At the r²SCAN level, Sc3AuC in Imma shows an absorption of a small sphere in water (400 to 700 nm) of 15 μm²/μm³ and an absorption of a small sphere in water (700 to 1350 nm) of 7.7 μm²/μm³.